ωB97M-V//ωB97X-D3(BJ) predicts that ion-pair production in the gas phase (e + Mn(SiH3)(CO)4 → CO⁺ + Mn(SiH3)(CO)3⁻ + e) (remark: not checked against measurements; the double hybrid and the other functionals disagree; a ground state's spin is unsure; spin-contaminated) has a thermochemical threshold energy at 0 K of 13.77 eV.
HSE06 gives near-interface V_O, SiO2 on Si-strained Si0.75Ge0.25(001) (5.7 Å into the amorphous SiO2 from interface 1, total charge 0, reaction: Si-Si + HF → Si-F + H-Si) (remark: one path at one site in one model; an end point may not be fully relaxed; not checked against measurements) a reverse barrier of 3.87 eV.
GGA-PBEsol predicts that the band of the Si-O stretch of O bonded to Hf and Si (one mode per cell) at the reacting site after the step Hf-O-H* + GaMe3 → Hf-O-GaMe2* + CH4 (earlier: HfCl4 binds at O-H and loses Cl as HCl, then H2O replaces the grafted group's Cl with OH, releasing HCl (three times)) on OH-terminated α-cristobalite SiO2(101) with 4.9 single Si-OH groups per nm² (1.6 nm² cell) (remark: such values missed their lab check in r2SCAN+rVV10; the product may have lower forms) has a harmonic wavenumber of 1013 cm-1.
r²SCAN gives a Ge–N defect pair (Ge_{La}–N_{O}) in hexagonal La2O3 (space group P-3m1) (in its lowest form at each charge) (remark: the supercell may bias an open shell's anisotropy; not checked against measurements) a lowest principal value of the elastic dipole (positive if it expands the crystal) (charge +3, Fermi level at the valence band top) of -7.0 eV, a middle principal value of the elastic dipole (positive if it expands the crystal) (charge +3, Fermi level at the valence band top) of 1.4 eV and a highest principal value of the elastic dipole (positive if it expands the crystal) (charge +3, Fermi level at the valence band top) of 8.9 eV.
r2SCAN + T-matrix and Boltzmann transport gives a Re dopant on a Mg site in MgO (space group Fm-3m) (charge -1, no free-carrier scattering, 1e20 defects/cm³) (remark: this method missed its lab check on dopants that give free carriers; the defect's scattering is probably a little low) a mean phonon-defect scattering rate from the force-constant change alone (2 THz) of 1.1 ns⁻¹, a mean phonon-defect scattering rate from the force-constant change alone (3 THz) of 6.4 ns⁻¹, a mean phonon-defect scattering rate from the force-constant change alone (4 THz) of 26 ns⁻¹, a mean phonon-defect scattering rate from the force-constant change alone (6 THz) of 140 ns⁻¹, a mean phonon-defect scattering rate from the force-constant change alone (8 THz) of 120 ns⁻¹ and a mean phonon-defect scattering rate from the force-constant change alone (12 THz) of 150 ns⁻¹.
LAK on r2SCAN geometries gives germanium (space group Fd-3m) substitutionally doped with vanadium to 3.4×10²⁰ atoms/cm³ (0.781 atomic percent) (periodic array of neutral dopants, at the undoped r2SCAN lattice, no spin-orbit coupling, conduction band edge taken at L) (remark: not checked against measurements) a number of free holes per dopant of 1.
HSE06 on r2SCAN geometries predicts that a Ga atom (bonded to 5 O; 2.84 Å from the defect) at interstitial H (charge -1; as H on metal; nearest metals Ga at 1.7 Å, Ga at 1.9 Å, Ga at 2.8 Å, Ga at 2.9 Å and In at 3.3 Å) in amorphous In-Ga-Zn oxide (In:Ga:Zn = 3:2:1) (remark: such values missed their lab check; a learned potential made the glass; usually not the lowest form at this charge) has a quadrupole coupling C_Q of ⁷¹Ga of 14.1 MHz.
DD-PBE0 on HSE06 geometries predicts that Nb on Hf's site next to a vacancy of O in monoclinic HfO2 (space group P21/c) (charge -3, spin 1, on the O site with 3 Hf at a mean 2.08 Å, about C1 symmetry, nucleus: Nb with 4 O at 2.10 to 2.24 Å and 1 Hf at 2.78 Å, part of the defect and with the most spin) (remark: the ground state is unsure) has a net spin on the atom (in its Voronoi cell) of 1.478 electrons.
r²SCAN predicts that F-43m SiGe with [Be_Ge] = 1.5×10²¹ cm⁻³ (6.25% of Ge sites) (ordered alloy, periodic array of neutral dopants, at the undoped r2SCAN lattice) (remark: the same calculation in HSE06 missed its lab check) has a change from spin-orbit coupling in the optical effective mass (undoped host with as many holes in rigid bands) of 3 %.
PBE0-D3(BJ)/SMD//B3LYP-D4 gives the reaction of the silicon oxynitride model cluster Si(OSiH3)2(NH2)-NHSiH3 with aqueous H2PO4⁻ to break the Si–N bond (3 further explicit waters, etchant at 1 mol/L, an alternative to the lowest path found, associative path) (remark: this method missed its lab check; ωB97M-V's Si-N barriers are far below those from measured etch rates) a Gibbs energy barrier at 25 °C (largest rise from the reactants or any minimum reached first) of 43.9 kJ/mol.
PBEsol on HSE06 geometries gives Hf on Zr's site next to N on O's site in monoclinic ZrO2 (space group P21/c) (charge 0, spin 1/2, on the O site with 3 Zr at a mean 2.09 Å, about C1 symmetry, nucleus: Hf with 6 O at 2.04 to 2.24 Å and 1 N at 2.11 Å, part of the defect, 2.11 Å from the atom with the most spin) (remark: this charge is never the stable one; the isotropic part lacks core polarization) an isotropic ¹⁷⁷Hf hyperfine coupling a of -20.5 MHz and an axial ¹⁷⁷Hf hyperfine coupling b (A∥ = a + 2b) of -0.64 MHz.
optB88-vdW//rev-vdW-DF2 gives dissociation of adsorbed N2 into 2 N adatoms on the Al-terminated Ni2Al3(10-11) surface (remark: not checked against measurements) a reaction energy (each species adsorbed separately) of -3.03 eV.